Simulation summary

Pd7Pb (I4/mmm, #139) by GFN1-xTB (tight binding) => G_Hill 30.01 GPa, Young's modulus (Voigt–Reuss–Hill average) 84.14 GPa, C11 161.9 GPa, C12 132.2 GPa, C13 132.1 GPa, C33 168.8 GPa
Hf2TiRu3Fe3Si3 (Imm2, #44) by SevenNet-0 (machine-learned potential) => G_Hill 43.46 GPa, Young's modulus (Voigt–Reuss–Hill average) 121.7 GPa, Hill-averaged Poisson ratio 0.400, aggregate compressional wave velocity VP 5.143 km s⁻¹, speed of sound (shear waves, polycrystal) 2.101 km s⁻¹, Debye temperature from elastic constants 297.5 K
ordered HfSi0.5Ge1.5N4 (C2/m, #12) by DFT-PBEsol => G_Hill 128.1 GPa, Young's modulus (Voigt–Reuss–Hill average) 320.9 GPa, maximum zone-centre phonon frequency ω_max of the modelled cell 835.9 cm⁻¹, mixing enthalpy with respect to R-3m Si3Ge3N8 and R-3m Hf3Ge3N8 108.3 meV per atom, Hill-averaged Poisson ratio 0.253, aggregate compressional wave velocity VP 7.041 km s⁻¹
Ag2TiSe3 (Imm2, #44) by MACE-MPA-0 (machine-learned potential) => G_Hill 9.79 GPa, Young's modulus (Voigt–Reuss–Hill average) 27.07 GPa, Hill-averaged Poisson ratio 0.382, aggregate compressional wave velocity VP 3.182 km s⁻¹, speed of sound (shear waves, polycrystal) 1.389 km s⁻¹, Debye temperature from elastic constants 155.1 K